[HSE] zinc-blende SiGe (space group F-43m, no. 216), P_Ge-P_Si associate, an ordered alloy, charge +1, spin 1/2, about C3v symmetry, nucleus: Si with 1 P at 2.30 Å and 3 Ge at 2.40 to 2.42 Å, 4.03 Å from the atom with the most spin, mean of 3 alike: Voronoi spin population of the atom = 0.019 electrons, integrated s spin density inside the atomic PAW sphere = -0.001 electrons, Np↑ − Np↓ in the atom's PAW sphere = -0.001 electrons, integrated d spin density inside the atomic PAW sphere = 0.003 electrons
[RPBE on r²SCAN geometries] hydroxylated monoclinic HfO2(-111) surface (terminal OH 2.3 nm⁻², bridging OH 2.3 nm⁻²) after OH-to-F substitution of 4.6 nm⁻², recoil ejection of Hf from the surface, kick along the outward normal to the Hf atom, which has 5 Hf-O and 2 Hf-F bonds to the surface and lies 1.19 Å below the highest atom, 1.31 nm² cell at 0 K (remark: not checked against measurements): ΔE for removal of neutral Hf to infinity (all atoms frozen) = 23.25 eV
[HSE06-D3(BJ)//r²SCAN+rVV10] otherwise clean Ge(001)-(2×1) surface, reaction NH2* → NH* + H* (decomposition of an adsorbed fragment; the group's H moves to a surface Ge atom that is two bonds from its site, and its N atom bonds to a surface Ge atom that is bonded to its site) at neighbouring atoms of two dimers in one row (Ge-NH2 and Ge-H), 2.56 nm² cell (remark: r2SCAN+rVV10 missed its lab check on barriers; a spin crossing wasn't calculated; a state with two lone dangling bonds may have a lower, spin-polarized form; may be too high, as neighbouring dimers tilt alike at a saddle): E_act = 2.11 eV
[r²SCAN+rVV10] amorphous GeSe, reaction Ge-Ge + NH3 → Ge-NH2 + H-Ge of one molecule with one Ge-Ge bond, at one 2.64 Å bond picked as typical, with the attacked Ge bonded to 2 Se and 1 Ge, and the leaving Ge to 2 Se and 2 Ge at angles of 109°, 111° and 131° to the bond, with the molecule beside it, before it reacts (remark: a learned potential made the glass): net charge on the attacked Ge by Bader partitioning = 0.76 e, Bader charge of the leaving germanium = 0.44 e, atoms-in-molecules (AIM) net charge of the molecule's nitrogen = -1.32 e, q_Bader(transferred H) = 0.44 e
[PBE0-D3(BJ) on r²SCAN+rVV10 geometries] InGaZnO4 with an amorphous structure, reaction Ga-O + HCl → Ga-Cl + H-O of one molecule with one Ga-O bond, at one 1.87 Å bond picked as typical, with the attacked Ga bonded to 5 O, and the leaving O to 1 Ga, 2 Zn and 1 In at angles of 103°, 106° and 131° to the bond (remark: the same calculation in r2SCAN+rVV10 missed its lab check on reaction energies; a learned potential made the glass; other bonds change too; the search is unsure in glasses with a metal; the molecule falls apart with no barrier; the attacked bond doesn't fully break): E(product) − E(empty glass) − E(free molecule) = 1.60 eV
[LAK ΔSCF on r²SCAN geometries] amorphous In-Ga-Zn oxide (In:Ga:Zn = 1:4:1), In atom (with a share of the trapped electrons; neighbours O at 2.14, 2.19, 2.25 and 2.58 Å; H at 2.10 Å; nearest metal Ga at 2.63 Å; 1.72 Å from the defect) at an O vacancy holding one H (charge -1; as H on metal; the missing O was bonded to 1 In and 2 Ga; nearest metals In at 1.7 Å, Ga at 1.9 Å, Ga at 1.9 Å, Ga at 3.2 Å and Ga at 3.6 Å) (remark: not checked against measurements; a learned potential made the glass; metals trap two of the electrons, and in HSE06 such forms are almost never as stable as charge +1; without the cell's charged background, about 0.2 eV higher per unit of positive charge): indium 3d core-level binding energy minus its mean value in the film without defects = -0.33 eV
[HSE06 on r²SCAN+rVV10 geometries] free-standing (100) slab of antipolar orthorhombic (Pbca) ZrO2 with 6 cation layers, indexed on a 10.1 × 5.3 × 5.1 Å cell, with 2 NH3 taken up on each face per 27 Å² cell (remark: not checked against measurements; the bare film is only metastable): mean NH3 uptake energy per molecule, relative to the adsorbate-free film (negative if downhill) = -0.977 eV
[r²SCAN+rVV10] initially bare (10-10)-oriented GaN after a surface uptake of 9.1 × 10¹⁴ HBr/cm², 0.99 nm² cell (remark: a rebuilt layer, which a real surface needn't reach): change in vacuum level on surface modification, aligned to the potential in the slab interior = 1.78 eV
[PBE0-D3(BJ)/SMD//B3LYP-D4] NH3-assisted aqueous H2O2 oxidation of Si-H in the Si(SiH3)(OH)2-H model cluster of silicon, 3 further explicit waters, etchant at 1 mol/L, its parts already together, multistep oxidation (remark: this method missed its lab check): free energy of the pre-reaction complex with respect to the isolated reactants at 25 °C = 16.9 kJ/mol, activation free energy from the separated reactants to the first transition state (Si–O bond formation) at 25 °C = 53.2 kJ/mol, ΔG(INT) vs. separated reactants (adduct, 25 °C) = 27.0 kJ/mol, ΔG(TS2) vs. separated reactants (O–H formation, Si–H and O–O scission, H transfer, 25 °C) = 57.4 kJ/mol, ΔGPC relative to isolated reactants (T = 25 °C) = -427.6 kJ/mol
[HSE06 on r²SCAN geometries] amorphous Ga-Zn oxide (Ga:Zn = 2:1), Zn atom (bonded to 4 O and 1 H; to 3 O without the defect; 2.07 Å from the defect) at an O vacancy holding one H (charge +1; as H on metal; the missing O was bonded to 2 Ga and 1 Zn; nearest metals Ga at 2.1 Å, Zn at 2.4 Å, Ga at 2.5 Å, Ga at 2.6 Å and Zn at 3.2 Å) (remark: such values missed their lab check; a learned potential made the glass): ⁶⁷Zn quadrupole coupling constant (C_Q) = 37.1 MHz
[r²SCAN] C vacancy with added 3 H near the interface of nitrided SiO2 on the polar faces of 4H-SiC, 3.8 Å into the 4H-SiC from interface 1, the Si face, (0001), of 4H-SiC against nitrided SiO2 (remark: one site in one model; the same calculation in HSE06 missed its lab check): Fermi level above the 4H-SiC VBM at which charge states +1 and 0 have equal formation energy = 1.65 eV, Fermi level above the 4H-SiC VBM at which charge states 0 and -1 have equal formation energy = 2.16 eV
[r²SCAN on HSE06 geometries] 4H-silicon carbide, complex of an Al-for-Si substitution and a vanadium-for-Si substitution, 4H polytype, charge -1, spin 1/2, on the hexagonal site of Si and the quasi-cubic site of Si, about Cs symmetry, nucleus: Si with 4 C at 1.86 to 1.89 Å, 3.1 Å from the atom with the most spin, mean of 4 alike (remark: the isotropic part lacks core polarization): isotropic part of the ²⁹Si hyperfine tensor = -32.7 MHz, A_dip(²⁹Si) (A∥ = A_iso + 2A_dip) = -1.63 MHz
[r²SCAN] Mo on the Si site at the (113) twin boundary in C54 TiSi2, substituting for Si 0.6 Å from the boundary plane, one solute atom per 0.72 nm², with a the shortest axis and c the longest (remark: not checked against measurements): solute binding energy relative to a substitutional site in bulk TiSi2, negative if bound = -1.25 eV
[DD-PBE0 on HSE06 geometries] beta-silicon nitride, point defect Os_Si, charge +1, spin 1/2, about Cs symmetry, nucleus: Si with 4 N at 1.71 to 1.73 Å, 3.02 Å from the atom with the most spin, mean of 2 alike (remark: the isotropic part lacks core polarization): isotropic part of the ²⁹Si hyperfine tensor = 4.40 MHz, A_dip(²⁹Si) (A∥ = A_iso + 2A_dip) = -0.60 MHz
[ωB97X-D3(BJ)] product complex for the gas-phase protonolysis reaction Ni(CH2CHCH2)2 + CH3CH2OH → Ni(CH2CHCH2)(CH3CH2O) + CH3CHCH2, singlet: Ni-C internuclear distance for the bond broken in going from reactants to products = 2.12 Å, Mayer bond order of the reaction's scissile Ni–C bond = 0.92, H-O internuclear distance for the bond broken in going from reactants to products = 2.52 Å, Mayer bond order of the reaction's scissile H–O bond = 0.00, nickel–oxygen distance for the bond that the reaction forms = 1.82 Å, Ni-O Mayer bond order (bond formed by the reaction) = 0.72
[r²SCAN] amorphous indium zinc oxide with an atomic In:Zn ratio of 1:5, Zn atom (bonded to 4 O; 3.08 Å from the defect) at interstitial H (charge +1; as a hydroxyl; nearest metals Zn at 2.2 Å, Zn at 2.4 Å, Zn at 2.5 Å, Zn at 2.6 Å and Zn at 3.0 Å) (remark: such values missed their lab check; a learned potential made the glass; includes a lasting rearrangement of the glass): ⁶⁷Zn quadrupole coupling constant (C_Q) = 23.1 MHz, η (EFG) = 0.76
[DD-PBE0 on HSE06 geometries] zinc-blende GaAs (space group F-43m), O on As's site next to S on As's site, charge +1, spin 1/2, about Cs symmetry, nucleus: S with 4 Ga at 2.44 to 2.50 Å, part of the defect, 2.5 Å from the atom with the most spin (remark: this charge is never the stable one; the isotropic part lacks core polarization): A_iso(³³S) = 21.4 MHz, anisotropic ³³S hyperfine parameter b (A∥ = a + 2b) = 4.74 MHz
[r²SCAN+rVV10 on rescaled r²SCAN geometries] Ti2CN (space group I41/amd, no. 141), B trapped at a vacancy of C, B next to 6 Ti (remark: not checked against measurements; the lone vacancy reconstructs, with one N atom moved from its own site to a site of C): vacancy trapping energy of interstitial boron neglecting zero-point energy (positive when trapping is favorable) = 4.08 eV, Eb(B–vacancy) for interstitial B (positive = bound, incl. r²SCAN ZPE) = 4.10 eV
[PBEsol ΔSCF on r²SCAN+rVV10 geometries] (2×1)-reconstructed Si(100) surface with one Si–NH2 and one Si–H per dimer, all Si–NH2 on the same side of the row, O atom (in CH2O2; bonded to C, and to Si of the surface) of reacted HCOOH (inserted into a surface Si-Si bond), coverage 0.85 per nm² (remark: other products may be lower): O 1s core ionization energy (relative to the vacuum level of the surface with no adsorbate, calibrated using one experimental peak) = 535.98 eV
[r²SCAN on HSE06 geometries] HZO (space group Pc, no. 7), W_Hf-Y_Zr associate, polar orthorhombic phase, Hf and Zr in alternate (001) planes, charge -1, spin 1, about C1 symmetry, nucleus: W with 7 O at 1.96 to 2.28 Å, part of the defect and with the most spin (remark: transition-metal guests' couplings missed their lab check; the orbital term is left out, and may be large; the isotropic part lacks core polarization; in a test radical the isotropic part was over 25% off the all-electron value): anisotropic ¹⁸³W hyperfine coupling constant b (A∥ = a + 2b) = 8.45 MHz
[HSE06 on r²SCAN geometries] amorphous Ga-Zn oxide (Ga:Zn = 1:5), O atom (bonded to 1 Ga and 2 Zn at 1.84 to 1.96 Å), defect-free, quenched sample 5 (remark: such values missed their lab check; a learned potential made the glass): ¹⁷O QCC (C_Q) = 4.23 MHz
[DD-r²SCAN] hexagonal lanthana (space group P-3m1, no. 164), point defect Sb_La, net spin 0 μB at charge +2 and 1 μB at charge +1, in a metastable form at charge +2 (remark: one charge is never the lowest (negative U); from an extrapolated curve; such barriers missed their lab check, and real ones can be far lower): classical activation energy for electron capture at charge +2, from the CC diagram = 0.55 eV
[ωB97X-D3(BJ)] pre-reaction complex for the gas-phase abstraction reaction AlH(CH3)2 + O → AlH(CH2)(CH3) + OH, triplet: relative entropy at 298 K and 1 bar (vs. separated reactants) = -100.8 J/(mol K), bond length d_Al–O of the additional bond between the two reacting species = 1.75 Å, Mayer bond order of the additional Al–O bond between the two reactants = 1.08, Hirshfeld charge of the first reactant fragment = 0.30 e, Nα − Nβ on the first reactant fragment = 1.04
[r²SCAN+rVV10] a shorted capacitor of wurtzite Ga0.67Sc0.33N (0001) between Al-ended RhAl(001) electrodes, 8 cation planes thick, ordered alloy with zigzag chains of the rarer cation, CsCl-type RhAl strained to fit the film, abrupt single-domain model (remark: not checked against measurements): out-of-plane electric field in the film (negative when opposite to the polarization) = 6.9 MV/cm